DFT results

At the HSE06 hybrid DFT level, the GaBP2 (11-20) surface in P3m1, No. 156 (5.2 Å thick layer) shows a calculated lowest direct bandgap of 1.069 eV. At the r2SCAN meta-GGA level, GaBaLiP2 in I-4m2, No. 119 (remark: doubtful: it includes the strain energy of another functional's geometry) shows a heat of formation of -0.94 eV per atom. According to PET-OMAD-S (machine-learned potential), GaIn3N4 in R3m, No. 160 has a V/N of 14.5 A^3/atom. At the DFT (PBEsol) level, O-site H (site 1 of 4) in Nb2YLaO8 in C2, No. 5 (12.5% H doping) shows a lattice parameter a of 7.052 Å, an average distance from the dopant atom to the nearest neighboring atom of 1.906 Å and a volume change per atom of -0.499 %. According to DFT (PBEsol), Li2NaSb in P63mc, No. 186 has a directional harmonic mean hole mass ⟨1/mh*⟩⁻¹ of 0.383 m_e, a Voigt–Reuss–Hill shear modulus of 17.81 GPa, a Young's modulus (Voigt–Reuss–Hill average) of 43.57 GPa, an ω_max(Γ) of the simulation cell of 356.2 1/cm, a Na3Sb–Li3Sb mixing energy (P63/mmc endmembers as reference) of 25.09 meV/atom and a ν_VRH of 0.223. According to HSEsol, Sn2ZrHfPb4O12 in Amm2, No. 38 (remark: doubtful: it includes the strain energy of another functional's geometry) has a Pb2ZrSnO6–Pb2HfSnO6 mixing energy (Pmm2 endmembers as reference) of 0.072 meV/atom. According to DFT (PBEsol), N-site C (site 2 of 6) in InScYN3 in Cm, No. 8 (1 in every 12 substituted) has a substitutional energy of 3.79 eV. At the SevenNet-l3i5 (machine-learned potential) level, Ge4SSeTe2 in Pmm2, No. 25 shows a heat of formation of -0.14 eV per atom. According to DFT (PBEsol), Se3S5 in I4/mmm, No. 139 (remark: doubtful: it includes the strain energy of another functional's geometry) has an alloy formation energy referenced to the Cmmm phases of sulfur and selenium of 13.56 meV/atom. At the r2SCAN meta-GGA level, neutral interstitial Cd in Zn3CdTe4 in P3m1, No. 156 (32-atom supercell, referenced to the pure elements) (remark: doubtful: it includes the strain energy of another functional's geometry) shows a formation energy E_f of 2.23 eV. According to r2SCAN meta-GGA, a neutral Mg-on-Hf antisite defect in HfMgB4 in Pmmm, No. 47 (24 atoms/cell) has an average DOS within approximately ±0.4 eV of the Fermi level of 0.174 states/eV per atom. At the SevenNet-l3i5 (machine-learned potential) level, WVO5 in Pmma, No. 51 shows an ω_max(Γ) of the simulation cell of 921.7 1/cm. At the PBEsol+U level, the Zn2SeTe (11-20) surface in P3m1, No. 156 (8.3 Å thick layer) shows an ionization energy of 5.66 eV. According to B3LYP, the wolframite-type scandium tantalate (010) surface (11.3 Å thick layer) has an ionization energy of 8.19 eV. According to PET-OMAD-S (machine-learned potential), the Heusler Ru2AlTi (110) surface (6.4 Å thick layer) has a surface energy per unit area of 2.63 J/m². At the revPBE level, S-site P in wurtzite zinc sulfide (1 in every 18 substituted) (remark: doubtful: the moment doesn't fit the electron count, so bands are partly filled on this k-mesh) shows a cell spin magnetic moment of 0.847 Bohr magnetons and a maximum local spin moment of 0.321 Bohr magnetons. At the PET-OMat-S (machine-learned potential) level, a sheet of Cd2FeCoBr8 shows an E_mix (reference: CdFeBr4 and CdCoBr4 sheets of the same type) of -3.288 meV/atom. At the HSE06 hybrid DFT level, a nanosheet of H2MnO2 shows an electron affinity (EA) of 1.37 eV. At the DFT (PBEsol) level, a (10-10) film of InSb (about 12 Å thick, with Bi for the outermost Sb) shows an ionization energy of 4.16 eV. According to HSE06@PBE, SnPb3O4 in Pmm2, No. 25 has a calculated bandgap energy of 1.49 eV. At the rev-vdW-DF2 level, SnGeSeTe in Pm, No. 6 shows a heat of formation of -0.24 eV per atom. At the PET-OMAD-S (machine-learned potential) level, the MnP-type palladium monogermanide (001) surface in Pnma, No. 62 (6.3 Å thick layer) shows a surface energy per unit area of 1.27 J/m². At the DFT (PBEsol) level, Al5Cu4Fe in C2/m, No. 12 shows an average DOS within approximately ±0.2 eV of the Fermi level of 0.416 states/eV per atom, a spin polarization near EF of -17.79 % and a maximum local spin moment of 0.742 Bohr magnetons. At the AM05 level, the ZnCdSe2 (11-20) surface in R3m, No. 160 (4.1 Å thick layer) shows an ionization energy of 5.85 eV. At the DFT (PBEsol) level, a neutral Al-on-In antisite defect in InAlN2 in R3m, No. 160 (28-atom supercell, referenced to the pure elements) shows a formation energy E_f of -3.25 eV. At the DFT (PBEsol) level, the Cs3BrI2 (100) surface in Cmmm, No. 65 (12.6 Å thick layer) shows a surface energy per unit area of 0.13 J/m². According to AM05, the AgAsO2 (001) surface in C2, No. 5 (6.3 Å thick layer) has an electron affinity (EA) of 2.68 eV. At the r2SCAN meta-GGA level, a neutral Nb vacancy in Nb2CSn MAX phase (32-atom supercell, referenced to the pure elements) (remark: doubtful: it includes the strain energy of another functional's geometry) shows a formation energy E_f of 2.58 eV. According to PBE0@PBE, a neutral Cl vacancy in orthorhombic NaO4Cl in Cmcm, No. 63 (36 atoms/cell) has a calculated largest spacing between adjacent energy levels near the Fermi level of 2.252 eV, a calculated HOMO-LUMO gap of 2.123 eV, a cell spin magnetic moment of 3 Bohr magnetons and a maximum local spin moment of 0.503 Bohr magnetons. At the rVV10 level, a sheet of PbSiCTe in R3m (1 layer) (remark: doubtful) shows an ionization energy of 4.48 eV. At the DFT (PBEsol) level, a neutral Mg vacancy (site 2 of 3) in MgZnO2 in Cm (36-atom cell) shows an average outward relaxation of the first-neighbor shell around the defect of 0.238 Å and a maximum host-atom displacement of 0.339 Å. According to DFT-LDA, the Al2AgCo (110) surface in P4/mmm, No. 123 (6.0 Å thick layer) (remark: doubtful) has a spin polarization near EF of -9.00 % and a maximum local spin moment of 0.173 Bohr magnetons.